hexagonal W₂NbCuSe₆ [#193] was studied in r2SCAN+rVV10, where its net moment equals 0.00 μB/atom.

CsSrSb [P4/nmm] was studied in HSE06+D3, where its net moment equals 0.00 μB/atom.